Formula, Symmetry, System, Theory, Remark, Work function [eV]
Al5As2Sb3, I-4m2, "(100) surface, 6.3 Å film", DFT-PBEsol, doubtful, 4.89
LaY, R3m, "(11-20) surface, 5.5 Å film", DFT-PBEsol, -, 2.06